As in an interstitial position (As_i) in 4H-silicon carbide (space group P6_3mc) (4H polytype, neutral, 1 unpaired electron, direction-averaged) was studied in HSE06 (partly with r2SCAN force constants) + T-matrix and Boltzmann transport (remark: the same calculation in r2SCAN missed its lab check; leaves out scattering by the defect's spin or reorientation; rough, as it's largely extrapolated to long waves; from a small supercell, whose images affect the defect strongly), where its lattice part of the thermal conductivity at 300 K with 1 × 10²¹ defects per cm³ equals 51.4 W m-1 K-1.